S diffusion along the Σ5 twist grain boundary on the (001) plane of fcc Ir was studied in r2SCAN (remark: this method missed its lab check; may depend on the cell's width), where its migration barrier of the S interstitial or interstitialcy (along [-130]) equals 1.59 eV.
Within HSE06 on r2SCAN geometries, a single interstitial K atom in a-Y2Si2O7 (charge q = +1, average of all cells) (remark: not checked against measurements; a learned potential made the glass; a lower path may be missing) is found to have a barrier to migrate 10 Å from its lowest site of 3.58 eV.
Within r2SCAN+rVV10, the reaction Ge-O + HCl → Ge-Cl + H-O of one molecule with one Ge-O bond in amorphous phase of GeO2 (in the activated complex for reaction at Ge in 4-fold O coordination, cleaving a typical 1.74 Å bond to O that links 2 Ge at an angle of 126°) (remark: a learned potential made the glass; the highest of 2 saddles; the attacked bond doesn't fully break) is found to have a distance from the attacked Ge to the leaving O of 1.90 Å, a distance from the attacked Ge to the molecule's Cl of 2.63 Å, a distance from the molecule's Cl to the transferred H of 2.09 Å and a distance from the leaving O to the transferred H of 1.00 Å.
The recoil ejection of Cu from the surface of initially bare Cu(111), then modified (added Cl: 9.1 per nm²) (kick along the outward normal to the Cu atom, which has 9 Cu-Cu and 3 Cu-Cl bonds to the surface and lies 1.60 Å below the highest atom, 0.66 nm² cell at 0 K) was studied in r2SCAN molecular dynamics (remark: this method missed its lab check on differences between elements' cohesive energies; it probably has to squeeze past another atom; from the kinematics of one elastic head-on hit from behind, so not a sputtering threshold), where its minimum He ion energy to give the threshold recoil equals 31.8 eV, its minimum Ne ion energy to give the threshold recoil equals 9.70 eV, its minimum Ar ion energy to give the threshold recoil equals 7.49 eV, its minimum Kr ion energy to give the threshold recoil equals 7.24 eV, its minimum Xe ion energy to give the threshold recoil equals 8.08 eV and its minimum electron energy to give the threshold recoil equals 176 keV.
gaseous Ti(SMe)4 (name: tetrakis(methanethiolato)titanium) was studied in binary-encounter-Bethe (BEB) theory on G0W0 levels//ωB97X-D3(BJ) (remark: not checked against measurements), where its electron-impact ionization rate coefficient (Maxwellian electrons, kT = 2 eV) equals 1.5e-15 m³/s, its electron-impact ionization rate coefficient (Maxwellian electrons, kT = 3 eV) equals 1.1e-14 m³/s, its electron-impact ionization rate coefficient (Maxwellian electrons, kT = 5 eV) equals 5.9e-14 m³/s and its electron-impact ionization rate coefficient (Maxwellian electrons, kT = 10 eV) equals 2.7e-13 m³/s.
Within harmonic transition-state theory on RPBE//rev-vdW-DF2, the reaction H2* → 2 H* on Si-terminated tetragonal WSi2(112) precovered with 8.0 Cl per nm² (1.24 nm² cell) (remark: the surface itself rearranges; the layer rearranges into a lower form than its reference; the layer has a lower arrangement that the search missed; may include a further rebuilding of the surface; the products may have a lower form, or attract; the saddle is mainly another motion than the bond's breaking) is found to have a log10 of the backward rate constant in s⁻¹ (300 °C, per site at unit coverages) of 10.1.
Sulfur in an interstitial position in platinum (Fm-3m, No. 225) (most stable position, S coordination: 4 Pt) was studied in r2SCAN (remark: run without spin, though r2SCAN would give the crystal moments; rough, from a coarse k-mesh), where its relaxation volume equals 23.6 Å³.
Within TASK on r2SCAN geometries, c-ZnS:Cl (F-43m) with Cl_S on 6.25% of S sites, 1.6×10²¹ cm⁻³ (neutral dopants on a regular lattice, r2SCAN cell of the dopant-free crystal, SOC off) (remark: the same calculation in HSE06 missed its lab check) is found to have a theoretical change in the band gap (undoped host with as many electrons in jellium) of -0.097 eV.
Oxygen-site nitrogen complexed with silicon-site aluminum in low quartz (silica) (most stable geometry for each charge state) was studied in DD-r2SCAN (remark: the supercell may bias an open shell's anisotropy; depends on the cell's size; not checked against measurements), where its lowest principal value of the elastic dipole (positive if it expands the crystal) (charge +1, Fermi level at the valence band top) equals -22.5 eV, its middle principal value of the elastic dipole (positive if it expands the crystal) (charge +1, Fermi level at the valence band top) equals 6.5 eV and its highest principal value of the elastic dipole (positive if it expands the crystal) (charge +1, Fermi level at the valence band top) equals 10.6 eV.
Nitrogen-site osmium in niobium nitride (P-6m2, No. 187) was studied in RPBE on r2SCAN geometries (remark: not checked against measurements; may not be converged with the cell's size), where its solution energy (against bulk Os and N2) equals 9.87 eV.
Within binary-encounter-Bethe (BEB) theory on G0W0 levels//ωB97X-D3(BJ), gaseous Cr(CO)5(NH3) (name: amminepentacarbonylchromium) (remark: not checked against measurements) is found to have a total electron-impact ionization cross section at 50 eV of 20.6 Å², a total electron-impact ionization cross section at 70 eV of 22.8 Å², a total electron-impact ionization cross section at 100 eV of 23.2 Å², a total electron-impact ionization cross section at 200 eV of 19.8 Å², a total electron-impact ionization cross section at 500 eV of 12.4 Å² and a total electron-impact ionization cross section at 1000 eV of 7.71 Å².
N on O's site near the interface of Al2SiO5 on GaN(0001) (0.8 Å into the amorphous Al2SiO5 from interface 1, the Ga face, (0001), of GaN against Al2SiO5, at a site bonded to 2 Al + 1 Ga, Fermi level at the VBM of GaN, against N2 molecules and O2 molecules) was studied in r2SCAN (remark: one site in one model; not checked against measurements), where its formation energy (charge 0) equals 4.93 eV and its formation energy (charge -1) equals 6.57 eV.
a single He atom inserted into amorphous Ti42Si8N50 (in one cell, at the highest saddle of the easiest endless path, with nearby atoms Ti 1.80, N 1.97, Ti 2.07, Ti 2.11 Å away, without zero-point energy) was studied in RPBE on rescaled r2SCAN geometries (remark: not checked against measurements; a cell of the glass isn't fully settled; the settled glass's own saddles weren't calculated, which makes the barrier unsure; for H in metallic glasses such barriers are mostly above the measured ones; a learned potential made the glass), where its activation energy of permeation (per atom, from He gas) equals 3.04 eV and its activation energy of diffusion equals 2.41 eV.
a perovskite-type CaTiO3/CaZrO3 superlattice with (111) interfaces (1/1 cation-layer stacking, stress-free, P21/c symmetry, a_pc ≤ b_pc ≤ c_pc) was studied in PBEsol on r2SCAN+rVV10 geometries (remark: this method missed its lab check), where its optical permittivity along a equals 5.34, its optical permittivity along b equals 5.40 and its optical permittivity along c equals 5.40.
An ordered monolayer of the alkene C20H40 (C-H* + R-CH=CH2 → C-CH2CH2R*, R = octadecyl) on H-terminated diamond(111), with one H on each top C atom was studied in rev-vdW-DF2 (remark: not checked against measurements; a small difference, which magnifies errors), where its reaction energy per added molecule (on going from 3.65 to 4.56 per nm², negative if favourable) equals -2.4 eV and its reaction energy per added molecule (on going from 4.56 to 5.21 per nm², negative if favourable) equals -1.7 eV.
A substrate-free layer, 3.01 nm thick, parallel to the (111) plane of titanium aluminide (P4/mmm, No. 123) (hkl and uvw in the 4-atom cell basis, number of atomic layers = 13, temperature 300 K, transport direction [1-10]) was studied in RPBE on rescaled r2SCAN geometries (remark: not checked against measurements; functionals differ widely on its moments), where its ballistic conductance per width (Fermi level shifted by -0.2 eV) equals 23.2 G₀/nm, its ballistic conductance per width (Fermi level shifted by -0.1 eV) equals 22.6 G₀/nm, its ballistic conductance per width (Fermi level shifted by +0.1 eV) equals 20.5 G₀/nm and its ballistic conductance per width (Fermi level shifted by +0.2 eV) equals 20.2 G₀/nm.
the reaction in which H2O2 in water oxidizes the cadmium–selenium bond of the CdSe model cluster Cd(OH)(H2O)2-SeH (3 additional explicit waters, etchant concentration 1 mol L⁻¹, via a stepwise oxidation mechanism, not the lowest route located) was studied in r2SCAN-D4/SMD//B3LYP-D4 (remark: this method missed its lab check; the vibrations don't confirm a saddle; the metal has fewer neighbors than in many solids, so may react far more easily than its film; the metal may hold too few waters; ωB97M-V's barriers on metals are below measured ones), where its Gibbs energy barrier at 25 °C (largest rise from the reactants or any minimum reached first) equals 58.7 kJ/mol.
Oxygen-site nitrogen in zircon-type ZrSiO4 (overall spin moment 2 μB when the defect charge is +3, 1 μB when it is +2, metastable arrangement when it is +2) was studied in DD-r2SCAN (remark: one charge is never the lowest (negative U); the same atoms are lower as another defect; such values missed their lab check), where its relaxation energy (charge +3, from the geometry of charge +2) equals 1.72 eV and its relaxation energy (charge +2, from the geometry of charge +3) equals 2.04 eV.
Within DD-PBE0 on HSE06 geometries, In on Hf's site next to N on O's site in monoclinic HfO2 (P21/c) (charge -1, spin 1/2, on the O site with 3 Hf at a mean 2.08 Å, about C1 symmetry, nucleus: O with 3 Hf at 2.04 to 2.15 Å, 2.77 Å from the atom with the most spin) (remark: this charge is never the stable one) is found to have an isotropic ¹⁷O hyperfine coupling a of -12.7 MHz, an axial ¹⁷O hyperfine coupling b (A∥ = a + 2b) of -5.74 MHz, a quadrupole coupling eQVzz/h of ¹⁷O of 0.95 MHz and a net spin on the atom (in its Voronoi cell) of 0.034 electrons.
Titanium-site rhodium in rutile (titanium dioxide) (charge +1, spin 1, about Cs symmetry, nucleus: Ti with 6 O at 1.92 to 2.04 Å, 2.99 Å from the atom with the most spin, mean of 2 alike) was studied in r2SCAN on HSE06 geometries (remark: hardly checked against measurements for such a metal; in a test radical the isotropic part was over 25% off the all-electron value), where its isotropic ⁴⁷Ti hyperfine coupling a equals 0.85 MHz and its axial ⁴⁷Ti hyperfine coupling b (A∥ = a + 2b) equals -0.14 MHz.
Within RPBE on rescaled r2SCAN geometries, an isolated [2-1-10] nanowire with a diameter of 0.97 nm, made of vanadium disilicide (P6_222, No. 180) (wire stoichiometry V9Si18, 27 atoms in the 1D unit cell) (remark: partly reconstructed from the ideal cut) is found to have a density of states at the Fermi level of 0.571 states/(eV atom).
The reaction Al-O + HCl → Al-Cl + H-O of one molecule with one Al-O bond in amorphous HfAl2O5 (at one 1.8 Å bond picked as typical, with the attacked Al bonded to 5 O, and the leaving O to 2 Al and 1 Hf at angles of 101° and 103° to the bond) was studied in r2SCAN+rVV10 (remark: a learned potential made the glass), where its theoretical gap of the cell at Γ (before the molecule comes) equals 4.72 eV.
the product complex of the gas-phase protolysis Ir(CH2CHCHCH2)Cp + CH3OH → Ir(CH2CHCHCH2)(CH3O) + CpH (singlet) was studied in ωB97X-D3(BJ), where its H-C distance (bond that the reaction forms) equals 1.11 Å and its H-C Mayer bond order (bond that the reaction forms) equals 0.91.
Within LAK on r2SCAN geometries, a Ga atom (neighbours O at 1.83, 1.94, 1.94, 1.95 and 2.07 Å; nearest metal Ga at 3.16 Å; 5.96 Å from the defect) at an O vacancy holding one H (charge 0; as H on metal; the missing O was bonded to 3 Ga; nearest metals Ga at 1.5 Å, Ga at 2.9 Å, Ga at 3.1 Å, Ga at 3.2 Å and Ga at 3.3 Å) in amorphous Ga-Zn mixed oxide with a molar Ga-to-Zn ratio of 5:1 (remark: not checked against measurements; a learned potential made the glass; the isotropic part lacks core polarization; this form is never the stable one in HSE06) is found to have an isotropic ⁶⁹Ga hyperfine coupling of 67.8 MHz, a principal ⁶⁹Ga hyperfine value (smallest in size) of 64.1 MHz, a principal ⁶⁹Ga hyperfine value (middle in size) of 64.3 MHz and a principal ⁶⁹Ga hyperfine value (largest in size) of 75.0 MHz.